Calculated properties

TaC (space group Fm-3m), Sb migration by the vacancy mechanism, on Ta's site, paired with a vacancy of Ta, rich limits set by the pure elements or spontaneous vacancies, ignoring other compounds / PBEsol on r2SCAN geometries (remark: the same calculation in r2SCAN missed its lab check; diffusion in real samples may be far faster) / Ea for diffusion, equilibrium cv, Ta-rich 8.54 eV / Ea for diffusion, equilibrium cv, C-rich 8.11 eV
cassiterite (SnO2), complex formed by a Sb-for-Sn substitution and an Al-for-Sn substitution, charge +1, spin 1/2, about C1 symmetry, nucleus: O with 1 Al at 2.12 Å and 2 Sn at 2.22 Å, with the most spin / r2SCAN on HSE06 geometries (remark: in a test radical the isotropic part was over 25% off the all-electron value) / isotropic hyperfine interaction with the oxygen-17 nucleus -84.3 MHz / anisotropic ¹⁷O hyperfine coupling constant b (A∥ = a + 2b) -105 MHz
quartz-type GeO2, complex formed by a Si-for-Ge substitution and a Hf-for-Ge substitution, charge 0, C1 symmetry, local vibrational mode: the highest of 9 / r2SCAN (remark: may lie within the host's longitudinal optical band) / fraction of the mode's kinetic energy on one O atom 1.62 Å from the defect Si atom 0.40 / KE(defect Si)/KE(mode) 0.27 / fraction of the mode's kinetic energy on one O atom 1.61 Å from the defect Si atom 0.18 / angle between the c axis and the displacement of the defect Si atom 62 deg
GaAs (F-43m) with Tl on 3.12% of the Ga sites (6.9×10²⁰ cm⁻³), periodic array of neutral dopants, at the undoped r2SCAN lattice, no spin-orbit coupling / TASK on r2SCAN geometries (remark: not checked against measurements) / VBM shift upon doping, with host-core alignment 0.038 eV / band-unfolding weight of the VBM state 98 % / Tl-projected weight of the valence-band edge 1.6 % / doping-induced conduction band edge shift (aligned at the host cores) -0.027 eV / fraction of spectral weight preserved at the conduction band edge 99 % / fraction of the conduction band edge state on thallium 3.5 %
freestanding ZnO thin film with (0001) orientation and 7 cation layers derived from the wurtzite structure (P63mc), 2×2 cell, with 2 × (OH⁻ added on the positive face and H⁺ added on the negative face), doped with 1 Ga for Zn and 1 N for O per 36 Å² cell, dopants in the outermost cation layer at the polarization's positive face / LDA on r2SCAN+rVV10 geometries (remark: not checked against measurements; sensitive to the arrangement of H) / change in vacuum-level offset upon doping (positive-polarization face minus negative-polarization face) 1.00 eV
a-ZrSiO4, one H2O molecule, at one cell's bottleneck, in a ring of 4 Zr, 3 Si and 7 O atoms, centred 1.6 Å from the nearest atom of the undisturbed glass, closest contact H to O 1.71 Å, at the transition state / r2SCAN+rVV10 (remark: a learned potential made the glass; for the intact gas, which may also react with the glass) / QTAIM charge of the molecule -0.02 e / maximum bond length in the molecule 0.990 angstrom / maximum displacement magnitude among the glass matrix atoms 1.09 angstrom / energy cost of deforming the glass 1.03 eV
C diffusion along the coincidence interface of Cu(111) with W(110), matched at 10:8 surface cells, rotated by 5.3°, W strained by -0.3% and -2.3% / PBEsol (remark: the same calculation in r2SCAN missed its lab check; an idealized interface) / interstitial C migration energy along [-101] 1.35 eV / interstitial C migration energy along [1-21] 1.29 eV
dissociation of adsorbed N(CH3)2 into adsorbed CH3NCH2 and H on the Co/Si-terminated CoSi2(110) surface / harmonic transition-state theory on rev-vdW-DF2 (remark: this method missed its lab check on barriers) / log10 of the forward rate constant in s⁻¹ at 200 °C 1.3 / log10 of the forward rate constant in s⁻¹ at 300 °C 3.3 / log10 of the forward rate constant in s⁻¹ at 400 °C 4.7 / log10 of the reverse rate coefficient in s⁻¹ per surface site at 300 °C, for unit coverages of the reacting species 4.5
non-crystalline In-Ga oxide of metal composition In:Ga = 1:5, O atom (bonded to 1 In and 2 Ga; 3.51 Å from the defect) at an O vacancy (charge +2; the missing O was bonded to 3 Ga; nearest metals Ga at 1.7 Å, Ga at 2.1 Å, Ga at 2.2 Å, Ga at 2.5 Å and Ga at 3.3 Å) / HSE06 on r2SCAN geometries (remark: such values missed their lab check; a learned potential made the glass; the sign means little, as η is near 1) / ¹⁷O C_Q 4.76 MHz
orthorhombic antipolar Hf0.5Zr0.5O2 (space group No. 61, Pbca) containing barium on 6.25% and niobium on 12.5% of its cation sites, stress-free, one quasi-random Hf13Zr13Nb4Ba2O64 cell / r2SCAN+rVV10 / average QTAIM atomic charge of Nb 2.86 e / average QTAIM atomic charge of Hf 2.73 e / average QTAIM atomic charge of Zr 2.68 e / average QTAIM atomic charge of Ba 1.54 e / average QTAIM atomic charge of O -1.32 e
fluorinated hexagonal (wurtzite) ZnO(10-10) with a surface F density of 11.9 nm⁻², surface Zn atom (bonded to 2 F and 2 O, and to Cl of the adsorbate; 1.2 Å below the adsorbate-free surface's top heavy atom) beside reacted AlCl3 (split into AlCl2 (on F and O) and Cl (on Zn)), coverage 0.75 per nm² / r2SCAN+rVV10 (remark: the surface is metastable, as it has a lower form; other products may be lower) / length of the shortest zinc–fluorine bond 1.91 angstrom / largest bond length d(Zn–F) 2.05 angstrom / length of the shortest zinc–oxygen bond 2.05 angstrom / largest bond length d(Zn–O) 2.23 angstrom / zinc–chlorine bond distance to the adsorbate 2.27 angstrom
H3PO4-assisted hydrolysis of the Si–N bond in the SiCN cluster model SiF3-N(CH3)SiH3 in aqueous solution, 3 further explicit waters, etchant at 1 mol/L, associative path / LC-ωPBE-D3(BJ)/SMD//B3LYP-D4 (remark: this method missed its lab check; the change with temperature is unreliable; ωB97M-V's Si-N barriers are far below those from measured etch rates) / log10 of the pseudo-first-order Eyring rate constant per bond in s⁻¹ at 80 °C and 1 mol/L etchant 4.9 / log10 of the pseudo-first-order Eyring rate constant per bond in s⁻¹ at 160 °C and 1 mol/L etchant 5.8
Ba-site-substituted BaTiO3 in the perovskite structure (1 Zn per 8 f.u.), stress-free, space group P4mm / r2SCAN+rVV10 (remark: not checked against measurements) / average Ba–ligand bond length 2.822 angstrom / shortest nearest-neighbour bond length at Ba sites 2.702 angstrom / effective number of nearest neighbors around Ba 11.5 / maximum Ba displacement from the ideal position 0.27 angstrom / average Zn–ligand bond length 2.051 angstrom / shortest nearest-neighbour bond length at Zn sites 2.051 angstrom
gaseous Sb(SMe)3⁺, doublet, cation of: tris(methanethiolato)antimony / ωB97X-D3(BJ) / ZPE correction 3.223 eV
BN (space group F-43m), Mg on B's site next to a vacancy of B, charge -1, spin 1/2, about C1 symmetry, nucleus: Mg with 4 N at 1.86 to 1.97 Å, part of the defect, 2.81 Å from the atom with the most spin / PBEsol on HSE06 geometries (remark: the ground state is unsure) / ²⁵Mg quadrupolar coupling constant CQ 10.8 MHz / N↑ − N↓ in the atom's Voronoi cell 0.000 electrons
MoO2Cl2* → MoOCl2* + O* on Mo-precovered, Si-terminated Mo3Si(110) (17.7 Mo/nm²), 1.35 nm² cell / harmonic transition-state theory on RPBE//rev-vdW-DF2 (remark: the barrier may be far too high, as the path may not begin at the reactant's lowest pose; may be too fast, as any rise to the separated fragments isn't counted) / log10 of the reactive sticking probability at 300 °C 0.0